calcium platinum antimonide (CaPtSb2) (space group P4/nmm), at the lattice parameters of CaNiSb2 by rMS-RPBEl -> average DOS within approximately ±0.2 eV of the Fermi level 0.461 states/eV per atom
CaCoGe (space group P4/nmm), at 9 GPa by HSE12s -> average DOS within approximately ±0.2 eV of the Fermi level 0.326 states/eV per atom
potassium lutetium telluride (KLuTe2) (space group R-3m) by CAM-B3LYP -> calculated band gap Eg 4.80 eV
Fe-Ni-Mn compound Fe4Ni3Mn (space group Pmmm) by DFT (r2SCAN) (remark: doubtful) -> G_Hill 43.68 GPa, Hill-averaged Young's modulus 120.4 GPa, VRH Poisson's ratio 0.378, polycrystalline longitudinal elastic wave velocity vl 5.256 km/s, polycrystalline shear wave velocity 2.328 km/s, ΘD (elastic) 344.5 K
Ga3Al2N3As2 (space group C2), +1.5% (001) biaxial strain by hybrid DFT (HSE06) -> CBM effective mass 0.15 m0
Y3SiN (space group Cmcm), +1% (001) biaxial strain by PET-OMat-S (machine-learned potential) -> atomic volume 21.2 A^3/atom
Zn3Mg3Se5Te (space group P3m1) by hybrid DFT (HSE06) -> CBM effective mass 0.17 m0
titanium niobium nitride (Ti3NbN) (space group Pm-3m) by DFT-PBEsol (remark: without LO-TO splitting) -> maximum zone-center phonon frequency (no LO-TO splitting) 599 cm-1
ordered VS0.5Te0.75Se0.75 (space group Pm) by HISS -> magnetic moment per atom 0.44 μ_B/atom
NbTiGe2Si2 (space group C2), uniaxial ε_[010] = -2.4%, ε⊥ = 0 by optB88-vdW -> average DOS within approximately ±0.2 eV of the Fermi level 0.322 states/eV per atom, energy relative to the unstrained structure 6.709 meV/atom, uniaxial stress (+ tensile, − compressive) -6.040 GPa
Ti3Ru (space group Fm-3m) by hybrid DFT (HSE06) (remark: doubtful: it includes the strain energy of another functional's geometry) -> E − E(Immm) 37.70 meV/atom
Bi2Te3 (space group P-3m1), +2% biaxial strain in the (0001) plane by DFT (LDA) -> CBM effective mass 0.10 m0 [observed: unstrained Bi2Te3 (tetradymite, R-3m): electron mass = 0.58 m_e (density-of-states)]
AlB4N5 (space group Imm2) by mTASK -> absorption edge at α = 10 μm⁻¹ 8.689 eV, reflectance at 589 nm 11.27 %, refractive index n (λ = 589 nm) 2.011, imaginary part of the refractive index at 589 nm 0.000, refractive index n (λ = 193 nm) 2.230, imaginary part of the refractive index at 193 nm 0.011
barium copper gold antimonide (Ba4CuAuSb2) (space group P4/mmm), at the lattice parameters of Ba4CuAuAs2 by DFT-PBEsol -> calculated minimum direct band gap 0.595 eV
W-Mn-Fe-Ga compound WMnFeGa (space group F-43m) by hybrid DFT (HSE06) (remark: doubtful: it includes the strain energy of another functional's geometry) -> formation energy per atom 0.55 eV atom⁻¹
copper molybdenum selenide (CuMoSe4) (space group P-1), ordered, space group P-1, 67% unlike pairs by SevenNet-l3i5 (machine-learned potential) -> formation energy per atom -0.20 eV atom⁻¹
C2H8MnN2O4Te2 (space group P2_1/c), at a pressure of 8 GPa by hybrid DFT (HSE06) -> highest spin magnetic moment among all atomic sites 4.289 μB
Nb-W-Co compound Nb5W4Co (space group P4/mmm) by SevenNet-l3i5 (machine-learned potential) (remark: not the ground state) -> lowest Γ-point phonon frequency excluding acoustic modes (imaginary reported as negative) 41.08 cm-1
stannite CdCu2GeSe4, -4.5% (100) biaxial strain by r2SCAN0 -> calculated band gap Eg 1.68 eV [observed: unstrained CdCu2GeSe4 (α, stannite type, I-42m): band gap = 1.29 eV]
Rh-Co compound Rh5Co (space group P4/mmm) by MS1 -> average DOS within approximately ±0.4 eV of the Fermi level 1.199 states/eV per atom, spin polarisation near the Fermi level -3.80 %, highest spin magnetic moment among all atomic sites 1.950 μB
C4H12F4O2Se2Sn2 (space group P-1), at a pressure of 2 GPa by PET-OMat-S+D3(BJ) (machine-learned potential) -> atomic volume 10.7 A^3/atom
Cr-Fe-Ni compound CrFeNi6 (space group P4/mmm) by DFT-PBEsol -> calculated band gap Eg 0.00 eV
Ba2Au4Zn3Ga (space group P-4m2) by SevenNet-0 (machine-learned potential) -> formation energy per atom -0.57 eV atom⁻¹
Y2S3 (space group P21/m), on the lattice of Bi2S3 by DD-r2SCANH -> calculated band gap Eg 3.44 eV [observed: unstrained Y2S3 (monoclinic, P21/m): band gap = 2.58 eV]